DFT results

At the DFT (PBEsol) level, HgZn2Cd2STe4 (space group P1) (56% unlike-species pairs, P1 ordering) shows an electron effective mass m* of 0.05 mₑ.
According to r2SCAN meta-GGA, CaSbO3 (space group C2/m) (keeping the SrSbO3 lattice) has an electron effective mass m* of 0.44 mₑ.
According to HISS, Sr2AsF (space group R-3m) has an electron effective mass m* of 0.34 mₑ.
At the r2SCAN meta-GGA level, Mg2SnZn2Te5 (space group I-4m2) shows an electron effective mass m* of 0.41 mₑ.